First-principles data

- amorphous InGaZnO_x (In/Ga/Zn molar ratio 3/1/2), Zn atom (neighbours O at 1.95, 2.02, 2.03 and 2.04 Å; nearest metal Zn at 3.08 Å; 2.2 Å from the defect) at an O vacancy (charge +2; the missing O was bonded to 2 In and 1 Zn; nearest metals Zn at 2.2 Å, In at 2.6 Å, In at 2.6 Å, Zn at 2.9 Å and In at 3.1 Å): HSE06 ΔSCF on r²SCAN geometries (remark: not checked against measurements; a learned potential made the glass; without the cell's charged background, about 0.2 eV higher per unit of positive charge) XPS chemical shift ΔEb of the Zn 2p level relative to its mean in the defect-free film 0.55 eV
- aluminum nitride, Ca at the Al position, charge 0, spin 1/2, about Cs symmetry, nucleus: Al with 4 N at 1.86 to 1.94 Å, 1.94 Å from the atom with the most spin: HSE06 (remark: the isotropic part lacks core polarization) isotropic ²⁷Al HFCC -21.6 MHz, ²⁷Al dipolar hyperfine coupling b (A∥ = a_iso + 2b) 0.93 MHz
- [Ga(NO3)3(H2O)3] species in an aqueous medium, octahedral, singlet, ligand bound by 3 O; ligand, in any protonation state: nitrate: ωB97M-V/SMD//B3LYP-D4 with no outer waters minimum ligand O–Ga bond order (Wiberg) 0.41, max. Wiberg bond order Ga···O (ligand) 0.43, Ga–OH2 Wiberg bond index 0.40
- amorphous InGaZnO_x (In/Ga/Zn molar ratio 1/3/6), O atom (bonded to 1 In, 1 Ga and 2 Zn; 2.97 Å from the defect) at an O vacancy with one H 2.3 Å away (charge -1; as H on metal; the missing O was bonded to 1 Ga and 3 Zn; the metals nearest to the vacant site are Ga at 1.5 Å, Zn at 1.7 Å, Zn at 1.7 Å, Zn at 2.6 Å and In at 3.4 Å): r²SCAN (remark: such values missed their lab check; a learned potential made the glass; metals trap two of the electrons, and in HSE06 such forms are almost never as stable as charge +1) electric quadrupole coupling constant C_Q of the O-17 nucleus -3.22 MHz, electric field gradient asymmetry parameter 0.84
- grain boundary diffusion of Ga along the Σ5 (210)[001] symmetric tilt grain boundary in fcc Cu: GGA-PBEsol (remark: the same calculation in r2SCAN missed its lab check) E(substitutional Ga) − E(most stable Ga state there) 0.00 eV, energy of the Ga–vacancy complex on Cu sites above the most stable Ga configuration there 0.28 eV, energy of interstitial or interstitialcy Ga above the most favourable Ga configuration there 0.30 eV
- rutile SnO2 [P42/mnm], Os on Sn's site, charge +1, spin 3/2, about D2h symmetry, nucleus: O with 3 Sn at 2.05 to 2.07 Å, 4.24 Å from the atom with the most spin, mean of 8 alike: r²SCAN on HSE06 geometries nuclear quadrupole coupling constant of ¹⁷O 6.40 MHz, atomic spin population (Voronoi partitioning) 0.004 electrons
- amorphous In-Zn mixed oxide with a molar In-to-Zn ratio of 5:1, O atom (neighbours In at 2.05 Å (which has 5 O), In at 2.06 Å (5 O), In at 2.14 Å (5 O)), quenched sample no. 2, free of defects, convolved with a 1 eV broadening function, energies calibrated on the observed peak of ZnO: LAK with a full core hole on r²SCAN geometries (remark: not checked against measurements; a learned potential made the glass) O K-edge σ_abs at peak 1 of 4 0.89 Mb, O K-edge XAS peak cross-section (peak 2 of 4) 0.65 Mb, O K-edge XANES intensity at the top of peak 3 of 4 (as a cross section) 0.52 Mb, cross section at the 4th of 4 maxima in the O K-edge XANES 0.37 Mb
- m-WO3(001), clean surface, etch step CCl4(g) → CCl3 (near the surface, with no covalent bond to it) + Cl (on 1 W), where the CCl3 is held as a cation (CCl4 breaking its C-Cl bond), cell area 1.08 nm²: r²SCAN+rVV10 ZPVE correction to the adsorption energy before reaction 0.02 eV, ΔE_ZPE for the reaction, from isolated reactants to product 0.03 eV
- reduced-density amorphous InGaZnO4 (ρ = 5.24 g cm⁻³), In atom (neighbours O at 2.05, 2.12, 2.23 and 2.26 Å; nearest metal Ga at 3.11 Å; 2.0 Å from the defect) with the most spin in its sphere at an O vacancy with one H 3.9 Å away (charge 0; as H on metal; the missing O was bonded to 1 In, 2 Ga and 1 Zn; the metals nearest to the vacant site are In at 2.0 Å, Zn at 2.3 Å, Zn at 2.4 Å, In at 2.6 Å and Zn at 3.5 Å): HSE06 on r²SCAN geometries (remark: a learned potential made the glass; it may ionize in a larger cell; this form is never the stable one in HSE06) s contribution to the local spin moment in the PAW sphere 0.124 electrons, p-projected spin density integrated over the atomic PAW sphere 0.061 electrons, d-projected spin population within the atomic PAW sphere 0.003 electrons
- CH3CH(CH2)NCCH3(ads) → CH3C(CH2)NCCH3(ads) + H(ads) on CoSi2(110) with mixed Co/Si termination: harmonic transition-state theory on rev-vdW-DF2 (remark: this method missed its lab check on barriers) log10 kf(200 °C) in s⁻¹ 4.5, log10 kf(300 °C) in s⁻¹ 5.9, log10 kf(400 °C) in s⁻¹ 6.9
- reaction [Mo(H2O)6]³⁺ + C6H4O2²⁻ ⇌ [Mo(C6H4O2)(H2O)4]⁺ + 2 H2O in aqueous solution, ligand, in any protonation state: catecholate: r²SCAN-D4/SMD//B3LYP-D4 with no outer waters (remark: the same calculation in ωB97M-V/SMD missed its lab check; the method's mean absolute error on like measurements is 10.1 log units; a structure keeps a stray imaginary mode) log10 of the complex formation constant at 25 °C 41.6
- the aqueous cleavage of the Si-O bond of Si(OH)2F-OSi(OH)3 (a cluster model of SiO2) by F⁻, 6 further explicit waters, etchant at 1 mol/L, associative path: ωB97M-V/C-PCM//B3LYP-D4 (remark: this method missed its lab check; the change with temperature is unreliable) log10 of the Eyring rate constant per bond (s⁻¹) at 80 °C and 1 M etchant 4.1